Task: estimate the PBEsol (partly with r2SCAN force constants) + T-matrix and Boltzmann transport result for iron at the germanium position in zincblende GeSi (F-43m) (ordered structure, neutral charge state, defect concentration 1×10²⁰ cm⁻³) (remark: the same calculation in r2SCAN missed its lab check; from a small supercell, whose images affect the defect strongly; the real, disordered material conducts heat much less well).
Answer: lattice thermal conductivity at 300 K (free paths limited by boundaries to 20 nm) 8.03 W/(m K), lattice thermal conductivity at 300 K (free paths limited by boundaries to 100 nm) 18.1 W/(m K) and lattice thermal conductivity at 300 K (free paths limited by boundaries to 1000 nm) 37.1 W/(m K)

Q: What does r2SCAN+rVV10 give for the ligand transfer F* + Hhfac → hfac* + HF, which hands hfac to a top Al atom (originally bonded to 5 F) on α-AlF3(01-12) (CN = 5 site) (lateral cell area of 1.92 nm²)?
A: The zero-point correction to the adsorption energy before reaction is 0.01 eV and the zero-point correction to the reaction energy (from the separated reactants to the separated products) is -0.10 eV.

Q: What does DFT-PBEsol give for perovskite SrTiO3:Sc,F (1 Sc_Ti + 1 F_O per 8 f.u.) (lowest-energy config. found, stress = 0, SG Cm, pseudocubic a ≤ b ≤ c) (remark: not checked against measurements)?
A: The lattice constant a is 3.910 Å, the lattice constant b is 3.910 Å, the lattice constant c is 3.924 Å, the volume per formula unit is 59.98 Å³, the mean bond angle at the anions that join octahedra is 168.2 degrees and the largest deviation of a cell angle from 90° is 0.2 degrees.

Task: estimate the CCSD(T)//ωB97X-D3(BJ) result for the gas-phase ion-pair formation e⁻ + GeMe3F → GeMe3⁺ + F⁻ + e⁻ (remark: not checked against measurements).
Answer: thermochemical threshold energy at 0 K 8.81 eV